DFT results

DFT-PBE gives TaVS5 [I4mm] (0.5 GPa) a (V − V_0)/V_0 of -0.945 %.
DFT (LDA) gives ScTaO4 [P-4m2] (at 4 GPa) a (V − V_0)/V_0 of -1.782 %.